Simulation summary

Within rev-vdW-DF2, a 2D form of alpha-PbO (space group P4/nmm) (N = 3 layers) is found to have an electron affinity of 2.71 eV.
A 2D form of 4H-SnS<sub>2</sub> (N = 2 layers) was studied in HSE06@PBE, where its electron affinity equals 5.04 eV. When SnS2 (P-3m1) is measured, the electron affinity is 4.16 eV (single crystal, 300 K, slight surface contamination, possible band bending, XPS and IPES).
SbAs(11-20) surface (space group R3m) (6.1-Å-thick slab) was studied in r²SCAN, where its electron affinity equals 4.53 eV.
Within GGA-PBEsol, a (110) film of SrCaPBr (about 9 Å thick (on the ordered crystal's own axes)) is found to have an electron affinity of 2.80 eV.